Mg2PbS3 in P-3m1; r2SCAN+D3(BJ); computed direct band gap: 2.424 eV